LiAlF4 in Cmc21 by r2SCAN → volume 10.8 Å³/atom
BaCd<sub>2</sub>TlBi in No. 63, non-spin-polarized by r2SCAN → volume 31.6 Å³/atom